HfN (Fm-3m), V migration by the vacancy mechanism, on Hf's site, paired with a vacancy of Hf | PBEsol on r2SCAN geometries (remark: not checked against measurements; activation energies built on it missed their lab check) | migration barrier in all three dimensions 3.85 eV | E_saddle,max (solute hops) − E_min (solute–vacancy pair) 3.32 eV
MoSi2 (I4/mmm, tetragonal), Cd diffusing by the vacancy mechanism, Si-site substitutional–vacancy pair, vacancy also on the Si site | RPBE on r2SCAN geometries (remark: not checked against measurements; activation energies built on it missed their lab check) | migration energy in the (001) plane 0.76 eV | upper bound on the migration barrier for three-dimensional diffusion 1.59 eV | E_saddle,max (solute hops) − E_min (solute–vacancy pair) 0.33 eV
AuAl2 (Fm-3m, cubic), Ta diffusing by the vacancy mechanism, Al-site substitutional–vacancy pair, vacancy also on the Al site | RPBE on r2SCAN geometries (remark: not checked against measurements; activation energies built on it missed their lab check) | migration barrier in all three dimensions 1.53 eV | E_saddle,max (solute hops) − E_min (solute–vacancy pair) 1.53 eV
Ti5Si3 (P63/mcm, hexagonal), K diffusing by the vacancy mechanism, Ti-site substitutional–vacancy pair, vacancy also on the Ti site | RPBE on r2SCAN geometries (remark: not checked against measurements; activation energies built on it missed their lab check) | migration energy along [001] 2.71 eV | upper bound on the migration barrier for three-dimensional diffusion 3.91 eV | E_saddle,max (solute hops) − E_min (solute–vacancy pair) 2.75 eV